Task: estimate the r²SCAN result for AgMg2Pt in P4/mmm.
Answer: interband part of Im ε(ω) at a photon energy of 3 eV 6.2 and interband part of Im ε(ω) at a photon energy of 5 eV 3.6

Q: What does r²SCAN give for Ga5Mn2 in P4/mbm (remark: metallic, and in good metals electrons carry most of the heat)?
A: The PBEsol Wiedemann-Franz electronic thermal conductivity κel at room temperature is 21 W m-1 K-1, the B/G is 1.42, the speed of longitudinal sound waves is 4.76 km/s, the transverse sound velocity is 2.87 km/s, the Debye sound velocity vD is 3.18 km/s, the Debye temperature is 385 K and the κL,min is 0.97 W m-1 K-1.